DFT results

[PBEsol] polar orthorhombic (Pca21) HfO2 with Sc on 6.25% of the cation sites and compensating vacancies on 1.56% of the O sites, (001) film at -1% biaxial strain, one quasi-random Hf30Sc2O63 cell, uniform polarization reversal with oxygen crossing the cation planes, through Pbcm (remark: the same calculation in r2SCAN+rVV10 missed its lab check; real films switch at far lower fields): homogeneous-switching coercive field from the path's steepest slope, forward = 20.9 MV/cm, backward intrinsic coercive field (maximum-slope estimate from the switching path) = 21.2 MV/cm
[LDA] wurtzite GaN co-doped with Mg (16.7% of cation sites) and Hf (16.7% of cation sites), (0001) film at 0% biaxial strain, one quasi-random Ga32Mg8Hf8N48 cell, uniform polarization reversal through the layered hexagonal structure (remark: the same calculation in r2SCAN+rVV10 missed its lab check; real films switch at far lower fields): homogeneous-switching coercive field from the path's steepest slope, forward = 27.3 MV/cm, backward intrinsic coercive field (maximum-slope estimate from the switching path) = 27.7 MV/cm
[PBEsol] polar orthorhombic (Pca21) Hf0.25Zr0.75O2 with Mg on 3.12% of the cation sites and compensating vacancies on 1.56% of the O sites, stress-free, one quasi-random Zr24Hf7MgO63 cell, uniform polarization reversal with oxygen crossing the cation planes, through Pbcm (remark: the same calculation in r2SCAN+rVV10 missed its lab check; real films switch at far lower fields): homogeneous-switching coercive field from the path's steepest slope, forward = 14.9 MV/cm, backward intrinsic coercive field (maximum-slope estimate from the switching path) = 15.0 MV/cm
[r2SCAN] polar Pca2₁ phase of HfO2 with 3.12 cat.% Mg and 6.25 cat.% Ta, stress-free, one quasi-random Hf29Ta2MgO64 cell, uniform polarization reversal through the tetragonal structure (remark: the same calculation in r2SCAN+rVV10 missed its lab check; real films switch at far lower fields): homogeneous-switching coercive field from the path's steepest slope, forward = 15.9 MV/cm, backward intrinsic coercive field (maximum-slope estimate from the switching path) = 16.7 MV/cm
[PBEsol] polar Pca2₁ phase of Hf0.5Zr0.5O2 with 3.12 cat.% Mg and 6.25 cat.% Ta, stress-free, one quasi-random Zr15Hf14Ta2MgO64 cell, uniform polarization reversal with oxygen crossing the cation planes, through Pbcm (remark: the same calculation in r2SCAN+rVV10 missed its lab check; real films switch at far lower fields): homogeneous-switching coercive field from the path's steepest slope, forward = 15.8 MV/cm, backward intrinsic coercive field (maximum-slope estimate from the switching path) = 16.0 MV/cm
[r²SCAN+rVV10] wurtzite AlN co-doped with Zn (8.33% of cation sites) and Ge (8.33% of cation sites), stress-free, one quasi-random Al40Zn4Ge4N48 cell, uniform polarization reversal through the layered hexagonal structure (remark: this method missed its lab check; real films switch at far lower fields): homogeneous-switching coercive field from the path's steepest slope, forward = 33.5 MV/cm, backward intrinsic coercive field (maximum-slope estimate from the switching path) = 34.1 MV/cm
[r2SCAN] wurtzite GaN with Ca on 4.17% of the cation sites and Ge on 4.17% of the cation sites, stress-free, one quasi-random Ga44Ca2Ge2N48 cell, uniform polarization reversal through the layered hexagonal structure (remark: the same calculation in r2SCAN+rVV10 missed its lab check; real films switch at far lower fields): homogeneous-switching coercive field from the path's steepest slope, forward = 40.5 MV/cm, backward intrinsic coercive field (maximum-slope estimate from the switching path) = 40.7 MV/cm
[LDA] polar Pca2₁ phase of HfO2 with 6.25 cat.% Al and 3.12 cat.% W, stress-free, one quasi-random Hf29Al2WO64 cell, uniform polarization reversal with oxygen crossing the cation planes, through Pbcm (remark: the same calculation in r2SCAN+rVV10 missed its lab check; real films switch at far lower fields): homogeneous-switching coercive field from the path's steepest slope, forward = 17.4 MV/cm, backward intrinsic coercive field (maximum-slope estimate from the switching path) = 15.5 MV/cm
[r²SCAN+rVV10] tin-doped ZrO2 in the polar Pca2_1 phase, Sn on 6.25% of cation sites, (111) film at 0% biaxial strain, one quasi-random Zr30Sn2O64 cell, uniform polarization reversal with oxygen crossing the cation planes, through Pbcm (remark: this method missed its lab check; real films switch at far lower fields): homogeneous-switching coercive field from the path's steepest slope, forward = 13.4 MV/cm, backward intrinsic coercive field (maximum-slope estimate from the switching path) = 13.8 MV/cm
[r²SCAN+rVV10] wurtzite AlN co-doped with Mg (16.7% of cation sites) and Hf (16.7% of cation sites), (0001) film at 0% biaxial strain, one quasi-random Al32Mg8Hf8N48 cell, uniform polarization reversal through the layered hexagonal structure (remark: this method missed its lab check; real films switch at far lower fields): homogeneous-switching coercive field from the path's steepest slope, forward = 24.0 MV/cm, backward intrinsic coercive field (maximum-slope estimate from the switching path) = 23.6 MV/cm
[LDA] polar Pca2₁ phase of HfO2 with 6.25 cat.% Al and 3.12 cat.% Mo, stress-free, one quasi-random Hf29Al2MoO64 cell, uniform polarization reversal with the polar and spacer layers swapping roles (remark: the same calculation in r2SCAN+rVV10 missed its lab check; real films switch at far lower fields): homogeneous-switching coercive field from the path's steepest slope, forward = 15.1 MV/cm, backward intrinsic coercive field (maximum-slope estimate from the switching path) = 13.6 MV/cm
[LDA] polar orthorhombic (Pca21) HfO2 with Er on 6.25% of the cation sites and compensating vacancies on 1.56% of the O sites, (001) film at 0% biaxial strain, one quasi-random Hf30Er2O63 cell, uniform polarization reversal with oxygen crossing the cation planes, through Pbcm (remark: the same calculation in r2SCAN+rVV10 missed its lab check; real films switch at far lower fields): homogeneous-switching coercive field from the path's steepest slope, forward = 19.6 MV/cm, backward intrinsic coercive field (maximum-slope estimate from the switching path) = 19.2 MV/cm
[r2SCAN] polar orthorhombic (Pca21) Hf0.5Zr0.5O2 with Ba on 3.12% of the cation sites and compensating vacancies on 1.56% of the O sites, (001) film at -3% biaxial strain, one quasi-random Zr16Hf15BaO63 cell, uniform polarization reversal with oxygen crossing the cation planes, through Pbcm (remark: the same calculation in r2SCAN+rVV10 missed its lab check; real films switch at far lower fields): homogeneous-switching coercive field from the path's steepest slope, forward = 17.3 MV/cm, backward intrinsic coercive field (maximum-slope estimate from the switching path) = 18.9 MV/cm
[LDA] polar Pca2₁ phase of Hf0.5Zr0.5O2 with 6.25 cat.% Mg and 6.25 cat.% W, stress-free, one quasi-random Hf14Zr14Mg2W2O64 cell, uniform polarization reversal with oxygen crossing the cation planes, through Pbcm (remark: the same calculation in r2SCAN+rVV10 missed its lab check; real films switch at far lower fields): homogeneous-switching coercive field from the path's steepest slope, forward = 16.6 MV/cm, backward intrinsic coercive field (maximum-slope estimate from the switching path) = 15.9 MV/cm
[LDA] wurtzite GaN doped with 33.3% Lu on the cation sites, (0001) film at +2% biaxial strain, one quasi-random Ga32Lu16N48 cell, uniform polarization reversal through the layered hexagonal structure (remark: the same calculation in r2SCAN+rVV10 missed its lab check; real films switch at far lower fields): homogeneous-switching coercive field from the path's steepest slope, forward = 21.5 MV/cm, backward intrinsic coercive field (maximum-slope estimate from the switching path) = 21.4 MV/cm
[LDA] tin-doped HfO2 in the polar Pca2_1 phase, Sn on 6.25% of cation sites, (001) film at +2% biaxial strain, one quasi-random Hf30Sn2O64 cell, uniform polarization reversal with the polar and spacer layers swapping roles (remark: the same calculation in r2SCAN+rVV10 missed its lab check; real films switch at far lower fields): homogeneous-switching coercive field from the path's steepest slope, forward = 39.3 MV/cm, backward intrinsic coercive field (maximum-slope estimate from the switching path) = 32.3 MV/cm
[LDA] polar orthorhombic (Pca21) Hf0.75Zr0.25O2 with Sr on 3.12% of the cation sites and compensating vacancies on 1.56% of the O sites, stress-free, one quasi-random Hf23Zr8SrO63 cell, uniform polarization reversal with oxygen crossing the cation planes, through Pbcm (remark: the same calculation in r2SCAN+rVV10 missed its lab check; real films switch at far lower fields): homogeneous-switching coercive field from the path's steepest slope, forward = 18.2 MV/cm, backward intrinsic coercive field (maximum-slope estimate from the switching path) = 18.2 MV/cm
[PBEsol] wurtzite AlN co-doped with Sr (8.33% of cation sites) and Ti (8.33% of cation sites), stress-free, one quasi-random Al40Sr4Ti4N48 cell, uniform polarization reversal through the layered hexagonal structure (remark: the same calculation in r2SCAN+rVV10 missed its lab check; real films switch at far lower fields): homogeneous-switching coercive field from the path's steepest slope, forward = 24.9 MV/cm, backward intrinsic coercive field (maximum-slope estimate from the switching path) = 24.2 MV/cm
[r²SCAN+rVV10] wurtzite GaN co-doped with Sr (4.17% of cation sites) and Si (4.17% of cation sites), stress-free, one quasi-random Ga44Sr2Si2N48 cell, uniform polarization reversal through the layered hexagonal structure (remark: this method missed its lab check; real films switch at far lower fields): homogeneous-switching coercive field from the path's steepest slope, forward = 43.9 MV/cm, backward intrinsic coercive field (maximum-slope estimate from the switching path) = 44.5 MV/cm
[PBEsol] wurtzite GaN co-doped with Be (16.7% of cation sites) and Si (16.7% of cation sites), stress-free, one quasi-random Ga32Be8Si8N48 cell, uniform polarization reversal through the layered hexagonal structure (remark: the same calculation in r2SCAN+rVV10 missed its lab check; real films switch at far lower fields): homogeneous-switching coercive field from the path's steepest slope, forward = 38.5 MV/cm, backward intrinsic coercive field (maximum-slope estimate from the switching path) = 39.5 MV/cm
[LDA] wurtzite AlN co-doped with Be (16.7% of cation sites) and Sn (16.7% of cation sites), stress-free, one quasi-random Al32Be8Sn8N48 cell, uniform polarization reversal through the layered hexagonal structure (remark: the same calculation in r2SCAN+rVV10 missed its lab check; real films switch at far lower fields): homogeneous-switching coercive field from the path's steepest slope, forward = 27.0 MV/cm, backward intrinsic coercive field (maximum-slope estimate from the switching path) = 25.9 MV/cm
[PBEsol] wurtzite ZnO co-doped with Li (25% of cation sites) and Al (25% of cation sites), stress-free, one quasi-random Zn24Li12Al12O48 cell, uniform polarization reversal through the layered hexagonal structure (remark: the same calculation in r2SCAN+rVV10 missed its lab check; real films switch at far lower fields): homogeneous-switching coercive field from the path's steepest slope, forward = 15.0 MV/cm, backward intrinsic coercive field (maximum-slope estimate from the switching path) = 15.6 MV/cm
[PBEsol] HfO2 in the polar orthorhombic Pca2_1 structure with N substituted on 1.56% and H on 1.56% of the anion sites, stress-free, Hf32O62NH cell, uniform polarization reversal through the tetragonal structure (remark: the same calculation in r2SCAN+rVV10 missed its lab check; real films switch at far lower fields): homogeneous-switching coercive field from the path's steepest slope, forward = 19.1 MV/cm, backward intrinsic coercive field (maximum-slope estimate from the switching path) = 17.9 MV/cm
[PBEsol] wurtzite AlN co-doped with Mg (8.33% of cation sites) and Zr (8.33% of cation sites), (0001) film at 0% biaxial strain, one quasi-random Al40Mg4Zr4N48 cell, uniform polarization reversal through the layered hexagonal structure (remark: the same calculation in r2SCAN+rVV10 missed its lab check; real films switch at far lower fields): homogeneous-switching coercive field from the path's steepest slope, forward = 26.4 MV/cm, backward intrinsic coercive field (maximum-slope estimate from the switching path) = 25.7 MV/cm